{"compound": "trigonal Tl2SnF6", "space_group": "P-3m1", "method": "r2SCAN+rVV10", "shear modulus [GPa]": 14, "Young's modulus [GPa]": 38}
{"compound": "hexagonal InZr3N2", "space_group": "P6_3/mmc", "method": "r²SCAN", "shear modulus [GPa]": 103, "Young's modulus [GPa]": 258}
{"compound": "rhombohedral Mg2ScSbO6", "space_group": "R3", "method": "r²SCAN", "shear modulus [GPa]": 84, "Young's modulus [GPa]": 215}
{"compound": "trigonal Hf2NbFe8Al", "space_group": "P3m1", "method": "r²SCAN", "shear modulus [GPa]": 87, "Young's modulus [GPa]": 218}